First-principles data

Formula & Space group & System & Theory & Biaxial modulus (at small strain) [GPa] \\
\hline
tantalum trialuminide & I4/mmm & D0_22 structure, biaxial tension in (001) with ε₁₁ = ε₂₂, σ₃₃ = 0 along the plane normal & r²SCAN & 351 \\